Simulation summary

Compound & Space group & Case & Functional & Remark & Density of states within about 0.4 eV of the Fermi level [states/eV per atom] \\
\hline
Th2Sn3Bi3 & R-3m & 1 + 1 superlattice & r2SCAN & - & 0.562 \\
rock salt mercury(II) oxide & #225 & - & PBE & doubtful: the average over energy may be far from the value at the Fermi level itself, and can even change the other way & 0.188 \\
monoclinic Ta$_{2}$HfNbV$_{2}$C$_{4}$ & #7 & m/n superlattice, m = 2, n = 2 & PBE & - & 0.337 \\
ZrTaGe2 & Pmmm & - & PBE & - & 0.496 \\
orthorhombic CoNiGeSi & #25 & - & SCAN & - & 0.442 \\
Pd2CoNiSi4 & P4mm & 1 + 1 superlattice & r2SCAN & - & 0.270 \\
orthorhombic TiVSiGe & #59 & m/n superlattice, m = 1, n = 1 & PBEsol & - & 0.639 \\
monoclinic Hf$_{5}$Nb & #8 & - & PBE & - & 1.131 \\